At the r2SCAN+rVV10 level, an O atom (in C4H10AlO4; bonded to 2 O) of the adsorbed product of the step O-AlMe(OiPr)* + O3 → O-AlMe(OCMe2-OOOH)* (earlier: AlMe2(OiPr) monomer binds at O-H and loses Me as CH4) on hydroxylated α-cristobalite SiO2(101) (single silanols, 4.9 OH/nm²) (surface coverage 0.61 nm⁻²) (remark: the product may have lower forms) shows a shortest O–O bond length of 1.42 angstrom, a longest O-O bond distance of 1.44 angstrom and a height along the surface normal, measured from the adsorbate-free slab's topmost heavy atom of 1.2 angstrom. At the transition-state theory on rev-vdW-DF2//r2SCAN+rVV10 level, the reaction O-H* + Ru(EtCp)2 → O-Ru(EtCp)* + EtCpH (Ru(EtCp)2 = bis(ethylcyclopentadienyl)ruthenium) at a full inhibitor layer of acetic acid (bound by AcOH + OH* → C2H3O2* + H2O; 3.4 per nm²), less one molecule per cell, on amorphous WO3 with 4.1 × 10¹⁴ OH/cm² (model of W native oxide) (in-plane cell area 1.46 nm², pressure of the gas 10 Pa) (remark: not checked against measurements; from a constrained structure, not a true saddle; its electronic state is in doubt; one patch of a glass that a learned potential made; with estimated vibrations) shows an Arrhenius activation energy of the reaction from the adsorbed state at 250 °C of 1.46 eV and a log10 of the first-order rate constant for reaction of the adsorbed species, in s⁻¹, at 250 °C of -0.9.